Calculated properties

CoCuSeTe, sheet, on the lattice of FeCoSeTe by PBE -> density of states within about 0.2 eV of the Fermi level 0.849 states/eV per atom, spin polarisation near the Fermi level -44.15 %, largest spin moment on one atom 1.771 μB
Ga2Al2SbAs3 (space group Amm2), +0.75% uniaxial strain along [010] by HSE06 -> theoretical smallest direct gap 1.157 eV